Task: estimate the PBEsol result for a neutral O interstitial in Sr$_{4}$Zn (I4/mmm, no. 139) (periodic cell with 25 atoms).
Answer: DOS near E$_{F}$ (about ±0.4 eV) 1.016 states/eV per atom

Q: What does r2SCAN give for the (100) surface of La3Co (Pnma) (6.9 Å film)?
A: The specific surface energy is 0.9 J/m^2.